Calculated properties

Formula  Case  Functional  Remark  Result
non-crystalline In–Ga–Zn oxide with [In]:[Ga]:[Zn] = 3:2:1  O atom (bonded to 3 In; 2.05 Å from the defect) at interstitial H (charge +1; as a hydroxyl; nearest metals Zn at 2.3 Å, In at 2.4 Å, In at 2.6 Å, In at 2.7 Å and In at 3.5 Å)  HSE06 on r²SCAN geometries  such values missed their lab check; a learned potential made the glass  quadrupole coupling C_Q of ¹⁷O 5.09 MHz
amorphous oxide of In and Ga in the atomic ratio 1:1  O atom (bonded to 3 Ga; 3.01 Å from the defect) at an O vacancy (charge 0; the missing O was bonded to 1 In and 2 Ga; nearest metals Ga at 1.5 Å, In at 1.6 Å, Ga at 2.6 Å, Ga at 3.3 Å and In at 3.4 Å)  LAK on r²SCAN geometries  such values missed their lab check; a learned potential made the glass  quadrupole coupling C_Q of ¹⁷O 5.90 MHz
amorphous In-Ga-Zn oxide (In:Ga:Zn = 3:1:1)  O atom (bonded to 3 In; 3.61 Å from the defect) at interstitial H (charge +1; as a hydroxyl; nearest metals In at 2.6 Å, Ga at 2.7 Å, In at 2.7 Å, In at 2.9 Å and In at 3.0 Å)  r²SCAN  such values missed their lab check; a learned potential made the glass  quadrupole coupling C_Q of ¹⁷O 5.55 MHz; field-gradient asymmetry η 0.21
amorphous Ga-Zn oxide (Ga:Zn = 2:1)  O atom (bonded to 3 Ga at 1.85 to 1.97 Å) (the lower in coupling of 2 such), defect-free, quenched sample 3  r²SCAN with semicore states  such values missed their lab check; a learned potential made the glass  quadrupole coupling C_Q of ¹⁷O 4.34 MHz
amorphous In-Zn oxide (In:Zn = 1:2)  O atom (bonded to 3 In and 1 Zn; 3.14 Å from the defect) at interstitial H (charge -1; as H on metal; nearest metals Zn at 1.6 Å, Zn at 1.8 Å, Zn at 2.5 Å, In at 2.9 Å and Zn at 3.3 Å)  HSE06 on r²SCAN geometries  such values missed their lab check; a learned potential made the glass; usually not the lowest form at this charge  quadrupole coupling C_Q of ¹⁷O -2.00 MHz
amorphous Ga-Zn oxide (Ga:Zn = 5:1)  O atom (bonded to 3 Ga; 3.81 Å from the defect) at an O vacancy (charge +2; the missing O was bonded to 3 Ga; nearest metals Ga at 2.3 Å, Ga at 2.3 Å, Ga at 2.9 Å, Ga at 3.0 Å and Zn at 3.3 Å)  HSE06 on r²SCAN geometries  such values missed their lab check; a learned potential made the glass; includes a lasting rearrangement of the glass  quadrupole coupling C_Q of ¹⁷O 7.02 MHz
amorphous oxide of In and Zn in the atomic ratio 1:1  O atom (bonded to 3 In and 1 Zn; 2.86 Å from the defect) at interstitial H (charge +1; as a hydroxyl; nearest metals Zn at 2.3 Å, Zn at 2.3 Å, Zn at 2.6 Å, Zn at 2.9 Å and In at 3.0 Å)  HSE06 on r²SCAN geometries  such values missed their lab check; a learned potential made the glass  quadrupole coupling C_Q of ¹⁷O 2.25 MHz
non-crystalline In–Ga–Zn oxide with [In]:[Ga]:[Zn] = 1:2:1  O atom (bonded to 2 Ga and 1 Zn at 1.82 to 1.91 Å), non-defective cell, melt-quench realization 8  r²SCAN with semicore states  such values missed their lab check; a learned potential made the glass  quadrupole coupling C_Q of ¹⁷O 6.00 MHz
amorphous oxide of In and Ga in the atomic ratio 3:1  O atom (bonded to 1 In and 2 Ga; 3.18 Å from the defect) at an O vacancy (charge +2; the missing O was bonded to 2 In and 1 Ga; nearest metals Ga at 2.1 Å, In at 2.5 Å, In at 2.7 Å, In at 3.1 Å and In at 3.2 Å)  LAK on r²SCAN geometries  such values missed their lab check; a learned potential made the glass  quadrupole coupling C_Q of ¹⁷O 5.16 MHz
amorphous In-Ga-Zn oxide (In:Ga:Zn = 5:1:6)  O atom (bonded to 3 In at 2.11 to 2.20 Å), defect-free, quenched sample 6  r²SCAN with semicore states  such values missed their lab check; a learned potential made the glass  quadrupole coupling C_Q of ¹⁷O 3.69 MHz
amorphous In-Ga-Zn oxide (In:Ga:Zn = 1:3:6)  O atom (bonded to 4 Zn; 3.26 Å from the defect) at an O vacancy holding two H (charge +2; as one H on metal and a hydroxyl; the missing O was bonded to 4 Zn; nearest metals Zn at 1.8 Å, Zn at 2.1 Å, Zn at 2.7 Å, Zn at 2.9 Å and Ga at 3.5 Å)  LAK on r²SCAN geometries  such values missed their lab check; a learned potential made the glass  quadrupole coupling C_Q of ¹⁷O 1.66 MHz
amorphous InGaZnO4 with a low mass density of 5.53 g cm⁻³  O atom (bonded to 3 In and 1 Zn; 2.89 Å from the defect) at an O vacancy with one H 2.7 Å away (charge -1; as H on metal; the missing O was bonded to 1 Ga and 2 Zn; the metals nearest to the vacant site are Ga at 1.4 Å, Zn at 1.8 Å, Ga at 2.9 Å, Zn at 3.4 Å and Ga at 3.7 Å)  r²SCAN  such values missed their lab check; a learned potential made the glass; metals trap two of the electrons, and in HSE06 such forms are almost never as stable as charge +1  quadrupole coupling C_Q of ¹⁷O -2.41 MHz; field-gradient asymmetry η 0.59